First-principles data

rev-vdW-DF2 predicts that the band of the Si-O stretch of OH bonded to Si (mixed with the motion of the slab's own bonds; the higher in wavenumber of 2 such; 2 modes per cell) at the reacting site after the step O-SiMe3* + AlMe3 → O-AlMe2* + SiMe4 (earlier: SiMe3(NMe2) binds at O-H and loses NMe2 as HNMe2) on α-cristobalite SiO₂(101) surface with 4.9 single silanol groups per nm² (cell area 1.6 nm²) (remark: not checked against measurements; the product may have lower forms) has an infrared intensity (per cell, field normal to the surface) of 8.8 km/mol.

PBEsol predicts that the band of the Si-H stretch of SiH3 bonded to Si (mixed with the Si-H stretch of SiH3 bonded to C; one mode per cell) at the reacting site after the step Si2H6(g) → SiH3* + SiH3* (at the two atoms of one dimer (bare Si and bare C)) on H/Si(001)-(2×1) (fully covered apart from the reacting sites) (cell area 2.4 nm²) (remark: not checked against measurements; the product may have lower forms; rough, from few k-points) has an infrared intensity (per cell, summed over both in-plane directions) of 50 km/mol.